Computed values

MACE-MPA-0 (machine-learned potential) predicts that Zn3Al (P4/mmm) has a lowest zone-center optical phonon frequency (negative if imaginary) of 53.75 1/cm.
PBEsol predicts that LaYP2 (R-3m) has a lowest zone-center optical phonon frequency (negative if imaginary) of 119.0 1/cm.
PET-MAD-S 1.6 (machine-learned potential) gives Pt8Pd (I4/mmm) a lowest zone-center optical phonon frequency (negative if imaginary) of 91.75 1/cm.
PBEsol gives K2HgGeSe4 (I-42m) a lowest zone-center optical phonon frequency (negative if imaginary) of 36.82 1/cm.
PBEsol predicts that Sc2ZrZn (P4/mmm) has a lowest zone-center optical phonon frequency (negative if imaginary) of 124.1 1/cm.
PBEsol predicts that CoPt2Ni2Si4 (P3m1) has a lowest zone-center optical phonon frequency (negative if imaginary) of 37.44 1/cm.
MACE-MPA-0 (machine-learned potential) gives Hf2NiCu3Al2 (P3m1) a lowest zone-center optical phonon frequency (negative if imaginary) of 87.06 1/cm.
PET-OMat-S (machine-learned potential) predicts that Ta2CoAl3 (P63/mmc) has a lowest zone-center optical phonon frequency (negative if imaginary) of 83.88 1/cm.
PBEsol predicts that In2AlNAs2 (I-4m2) has a lowest zone-center optical phonon frequency (negative if imaginary) of 59.67 1/cm.
PET-OMAD-S (machine-learned potential) predicts that Ga3Al2N2P3 (Cm) has a lowest zone-center optical phonon frequency (negative if imaginary) of 92.24 1/cm.
PET-OMat-S (machine-learned potential) gives MgCu2Zn4 (I4/mmm) a lowest zone-center optical phonon frequency (negative if imaginary) of 75.56 1/cm.
PET-OMAD-S+D3(BJ) (machine-learned potential) gives Ca2ZnNAs (P21/m) a lowest zone-center optical phonon frequency (negative if imaginary) of 76.07 1/cm.
PET-OMat-S (machine-learned potential) predicts that Hf3ZrBi2As2 (P3m1) has a lowest zone-center optical phonon frequency (negative if imaginary) of 61.82 1/cm.
PET-OMAD-S (machine-learned potential) gives CsAgCdTe2 (I-4m2) a lowest zone-center optical phonon frequency (negative if imaginary) of 30.13 1/cm.
PBEsol gives Ti5In4Al (P4/mmm) a lowest zone-center optical phonon frequency (negative if imaginary) of 54.18 1/cm.
PET-OMat-S (machine-learned potential) gives Sc3RhGa3Si2 (P-62m) a lowest zone-center optical phonon frequency (negative if imaginary) of 129.1 1/cm.
MACE-MPA-0 (machine-learned potential) predicts that Zn4Al (R-3m) has a lowest zone-center optical phonon frequency (negative if imaginary) of 46.90 1/cm.
PBEsol predicts that RbAuS2 (Cmcm) has a lowest zone-center optical phonon frequency (negative if imaginary) of 17.47 1/cm, a mean high-frequency relative permittivity of 4.609 and a directionally averaged long-wavelength refractive index of 2.147.
PBEsol predicts that V5Co8 (R-3m) has a lowest zone-center optical phonon frequency (negative if imaginary) of 70.51 1/cm.
PBEsol predicts that KScTi2O6 (C2/c) has a lowest zone-center optical phonon frequency (negative if imaginary) of 39.70 1/cm.
PBEsol predicts that V5MnFe4 (P4/mmm) has a lowest zone-center optical phonon frequency (negative if imaginary) of 73.29 1/cm.
SevenNet-l3i5 (machine-learned potential) gives Sc5BiTe4 (Immm) a lowest zone-center optical phonon frequency (negative if imaginary) of -76.77 1/cm.
r²SCAN gives FeRhNi2 (I4/mmm) a lowest zone-center optical phonon frequency (negative if imaginary) of 177.4 1/cm.
PBEsol gives LaInPo2 (Amm2) a lowest zone-center optical phonon frequency (negative if imaginary) of 28.98 1/cm.
PET-OMAD-S (machine-learned potential) predicts that Ca3AuSn3Ge2 (P-62m) has a lowest zone-center optical phonon frequency (negative if imaginary) of 56.98 1/cm.
SevenNet-0 (machine-learned potential) gives Ba3In2O4S2 (I4/mmm) a lowest zone-center optical phonon frequency (negative if imaginary) of 38.27 1/cm.
PBEsol predicts that RhPt2Zn (I4/mmm) has a lowest zone-center optical phonon frequency (negative if imaginary) of 79.43 1/cm.
PBEsol predicts that MnCo5Zn2 (I4/mmm) has a lowest zone-center optical phonon frequency (negative if imaginary) of 142.6 1/cm.
SevenNet-0 (machine-learned potential) predicts that SrCuInS3 (P21/m) has a lowest zone-center optical phonon frequency (negative if imaginary) of 48.04 1/cm.
PET-OMAD-S (machine-learned potential) gives CaSnN2 (R-3m) a lowest zone-center optical phonon frequency (negative if imaginary) of 151.5 1/cm.
SevenNet-l3i5 (machine-learned potential) predicts that V3Mo8 (C2/m) has a lowest zone-center optical phonon frequency (negative if imaginary) of 63.56 1/cm.
PBEsol gives Ag5Cu3 (I4mm) a lowest zone-center optical phonon frequency (negative if imaginary) of 88.64 1/cm.